Calculated properties

According to harmonic transition-state theory on rev-vdW-DF2, the step Ir(acac)3* → Ir(acac)2* + acac* on the (211) face of iridium precovered by 1.1 acetylacetonate adsorbates per nm² (1.82 nm² cell, acac: acetylacetonate) (remark: this method missed its lab check on clean surfaces' barriers; any barrier to entering the layer is left out; DFT didn't follow the whole path; may be too fast, as any rise to the separated fragments isn't counted) has a log10(reaction probability per collision from the gas) at 300 °C, site blocking by the layer ignored of 0.0.
According to harmonic transition-state theory on r²SCAN+rVV10//rev-vdW-DF2, SiH3Cl* → SiH3* + Cl* on Si-terminated C54-TiSi2(111) with preadsorbed CH3 at 10.3 nm⁻² (slab area 1.36 × 10⁻¹⁴ cm² per cell) (remark: the same calculation in rev-vdW-DF2 missed its lab check on clean surfaces' barriers; the layer has a lower arrangement that the search missed; the surface itself rearranges; counts from the reactant's rearranged layer; the top may be too high, as its layer is in a higher form than the reactant's; may include a further rebuilding of the surface; the barrier may be too low, as DFT didn't follow the whole path) has a log10(reaction probability per collision from the gas) at 300 °C, site blocking by the layer ignored of -23.3.
According to harmonic transition-state theory on r²SCAN+rVV10//rev-vdW-DF2, dissociation of adsorbed Si2H6 into 2 adsorbed SiH3 on Mo(321) at a Si precoverage of 5.4 nm⁻² (slab area 1.11 × 10⁻¹⁴ cm² per cell) (remark: the same calculation in rev-vdW-DF2 missed its lab check on clean surfaces' barriers; the barrier may be far too high, as the top wasn't joined to the reactant; no saddle, as the path falls straight to the products; further bonds break past the saddle) has a log10 of the reactive sticking probability at 300 °C of 0.0.
At the harmonic transition-state theory on RPBE//rev-vdW-DF2 level, the reaction Rh(acac)(cod)* → Rh(acac)* + cod* on Rh(211) precovered with 5.6 Al per nm² (1.78 nm² cell, acac: acetylacetonate, cod: 1,5-cyclooctadiene) (remark: may be too fast, as any rise to the separated fragments isn't counted) shows a log10 of the reactive sticking probability at 300 °C of -8.9.
According to harmonic transition-state theory on RPBE//rev-vdW-DF2, Si2Cl6* dissociation to SiCl2SiCl3* + Cl* on the (10-12) face of Si-terminated NbSi2 carrying 3.3 N(CH3)2 per nm² (slab area 1.53 × 10⁻¹⁴ cm² per cell) (remark: the layer rearranges into a higher form than its reference, and a lower one may exist; the search may have missed a lower arrangement of the layer; getting through the layer probably has a higher barrier; may be too fast, as any rise to the separated fragments isn't counted) has a log10(reaction probability per collision from the gas) at 300 °C, site blocking by the layer ignored of -20.5.
At the harmonic transition-state theory on r²SCAN+rVV10//rev-vdW-DF2 level, the Si3H8* → SiH3SiH2SiH2* + H* step on Si-terminated t-WSi2(112) at a CO precoverage of 9.6 nm⁻² (slab area 1.24 × 10⁻¹⁴ cm² per cell) (remark: the same calculation in rev-vdW-DF2 missed its lab check on clean surfaces' barriers; the layer has a lower arrangement that the search missed; the surface itself rearranges; counts from the reactant's rearranged layer; the top may be too high, as its layer is in a higher form than the reactant's; the search may have missed a lower arrangement of the layer; may include a further rebuilding of the surface; the layer is metastable; only an estimate, as no saddle converged) shows a log10(reaction probability per collision from the gas) at 300 °C, site blocking by the layer ignored of -15.4.
According to harmonic transition-state theory on r²SCAN+rVV10//rev-vdW-DF2, SiH3CH3* dissociation to SiH2CH3* + H* on the (110) face of Si-terminated Mo3Si carrying 3.7 PF3 per nm² (slab area 1.35 × 10⁻¹⁴ cm² per cell) (remark: the same calculation in rev-vdW-DF2 missed its lab check on clean surfaces' barriers; the saddle has no imaginary mode on a rigid slab; the layer rearranges into a higher form than its reference, and a lower one may exist) has a log10(reaction probability per collision from the gas) at 300 °C, site blocking by the layer ignored of 0.0.
According to harmonic transition-state theory on RPBE//rev-vdW-DF2, the reaction Ru(CH2CHCHCH2)(PhEt)* → Ru(cyclo[C(CHCH3)CHCHCHCHCH])(CH2CHCHCH2)* + H* on Ru(0001) precovered with 7.5 CO per nm² (1.59 nm² cell, PhEt: ethylbenzene) (remark: may be too fast, as any rise to the separated fragments isn't counted) has a log10(reaction probability per collision from the gas) at 300 °C, site blocking by the layer ignored of -40.1.
According to harmonic transition-state theory on optB88-vdW//rev-vdW-DF2, the dissociation of adsorbed Si3H8 into adsorbed SiH3SiHSiH3 and H on Ni/Si-terminated NiSi(111) with 6.9 preadsorbed Cl atoms per nm² (slab area 1.16 × 10⁻¹⁴ cm² per cell) (remark: the same calculation in rev-vdW-DF2 missed its lab check on clean surfaces' barriers; no saddle was found on the path) has a log10(reaction probability per collision from the gas) at 300 °C, site blocking by the layer ignored of -9.2.
At the harmonic transition-state theory on RPBE//rev-vdW-DF2 level, the reaction IrCl3* → IrCl2* + Cl* on Si-terminated IrSi(011) (axes b < a < c) precovered with 8.3 I per nm² (1.57 nm² cell) (remark: the layer rearranges into a higher form than its reference, and a lower one may exist; any barrier to entering the layer is left out; only an estimate, as no saddle converged; may be too fast, as any rise to the separated fragments isn't counted) shows a log10(reaction probability per collision from the gas) at 300 °C, site blocking by the layer ignored of -8.7.
At the harmonic transition-state theory on optB88-vdW//rev-vdW-DF2 level, SiCl4(ads) → SiCl3(ads) + Cl(ads) on TaSi2(10-12) (Si termination, Ta precoverage 17.7 nm⁻²) (slab area 1.53 × 10⁻¹⁴ cm² per cell) (remark: the same calculation in rev-vdW-DF2 missed its lab check on clean surfaces' barriers; the layer has a lower arrangement that the search missed; the surface itself rearranges; the path may rise further; only an estimate, as no saddle converged; may be too fast, as any rise to the separated fragments isn't counted; further bonds break past the saddle) shows a log10 of the reactive sticking probability at 300 °C of 0.0.
At the harmonic transition-state theory on r²SCAN+rVV10//rev-vdW-DF2 level, Si2H6* dissociation to 2 SiH3* on NiSi2(111) (Si-terminated) with a preadsorbed CH2CHCH2 coverage of 5.2 nm⁻² (slab area 1.15 × 10⁻¹⁴ cm² per cell) (remark: the same calculation in rev-vdW-DF2 missed its lab check on clean surfaces' barriers; the layer has a lower arrangement that the search missed; the surface itself rearranges; counts from the reactant's rearranged layer; the search may have missed a lower arrangement of the layer; no saddle, and the path may rise further) shows a log10(reaction probability per collision from the gas) at 300 °C, site blocking by the layer ignored of -22.7.
At the harmonic transition-state theory on RPBE//rev-vdW-DF2 level, the reaction Si3H8* → SiH3SiH2* + SiH3* on Si-terminated CoSi2(111) precovered with 6.3 CH2CHCH2 per nm² (1.12 nm² cell) (remark: the surface itself rearranges; the search may have missed a lower arrangement of the layer; no saddle, and the path may rise further) shows a log10(reaction probability per collision from the gas) at 300 °C, site blocking by the layer ignored of -29.8.
According to harmonic transition-state theory on rev-vdW-DF2, SiH3CH3* → SiH2CH3* + H* on Si-terminated tetragonal MoSi2(112) with 16.9 preadsorbed Si atoms/nm² (slab area 1.24 × 10⁻¹⁴ cm² per cell) (remark: this method missed its lab check on clean surfaces' barriers; the layer has a lower arrangement that the search missed; the surface itself rearranges; counts from the reactant's rearranged layer) has a log10 of the reactive sticking probability at 300 °C of -2.7.
According to harmonic transition-state theory on rev-vdW-DF2, the reaction AlCl3* → AlCl2* + Cl* on Al-terminated RuAl(100) precovered with 2.5 Me-amd per nm² (1.61 nm² cell, Me-amd: N,N'-dimethylacetamidinate) (remark: this method missed its lab check on clean surfaces' barriers; the barrier may be too high, as the path starts above the reactants' lowest state; the saddle has no imaginary mode on a rigid slab; may be too fast, as any rise to the separated fragments isn't counted) has a log10(reaction probability per collision from the gas) at 300 °C, site blocking by the layer ignored of 0.0.
According to harmonic transition-state theory on RPBE//rev-vdW-DF2, the reaction Al(hfac)Cl2* → AlCl2* + hfac* on Al/Cu-terminated θ-CuAl2(101) (hfac: hexafluoroacetylacetonate) (remark: DFT didn't follow the whole path) has a log10 of the reactive sticking probability at 300 °C of -15.9.